Simulation summary

At the a dielectric-dependent hybrid with spin–orbit coupling level, β-(Al0.25Ga0.75)2O3/β-AlGaO3, strained to β-Al1.25Ga0.75O3 (−201) (remark: this method failed a lab check: barrier for holes) shows an E_v(first layer) - E_v(second layer) of 0.161 eV.
According to a dielectric-dependent hybrid with spin–orbit coupling, β-Ga2O3/β-(Al0.125Ga0.875)2O3, strained to β-(Al0.125Ga0.875)2O3 (001) (remark: this method failed a lab check: barrier for holes) has an E_v(first layer) - E_v(second layer) of 0.0134 eV.